{"compound": "AgZrZn2", "space_group": "P4/mmm, no. 123", "method": "DFT (r2SCAN)", "density of states within about 0.2 eV of the Fermi level [states/eV per atom]": 0.518, "mean Fermi velocity [10⁵ m/s]": 6.146, "Drude plasma energy (mean over directions) [eV]": 5.996, "Drude plasma energy (in the basal plane) [eV]": 5.990, "Drude plasma energy (along c) [eV]": 6.007, "resistivity times mean free path, ρλ (mean over directions) [10⁻¹⁶ Ω m²]": 9.599}
{"compound": "PtSnTe3S", "space_group": "P3m1, no. 156", "system": "+1% axial strain in the [11-20] direction", "method": "HSE06+D3(BJ)", "density of states within about 0.2 eV of the Fermi level [states/eV per atom]": 0.380, "energy relative to the unstrained cell [meV/atom]": 0.502, "uniaxial stress, positive in tension [GPa]": 0.678}
{"compound": "MoAu", "space_group": "P2_1/m, no. 11", "method": "optB88-vdW", "remark": "doubtful", "density of states within about 0.2 eV of the Fermi level [states/eV per atom]": 0.540}
{"compound": "BaZnIn3", "space_group": "I4mm", "method": "vdW-DF2", "density of states within about 0.2 eV of the Fermi level [states/eV per atom]": 0.448}